DFT results

Within an NMR calculation (GIPAW in r2SCAN-L, calibrated on measured shifts), monoclinic GaV3O9 (C2/c) (element: O) is found to have a mean oxygen-17 NMR chemical shift of 651 ppm.